First-principles data

## Sn on Ga's site near the interface of amorphous Al2O3 on amorphous InGa3Zn2O8, 4.3 Å into the amorphous InGa3Zn2O8 from interface 1, at a site bonded to 4 O
HISS results
remark: one site in one model; shallow levels aren't counted; includes a wider rearrangement of the stack
equilibrium charge state over the entire bandgap of amorphous InGa3Zn2O8: 1 e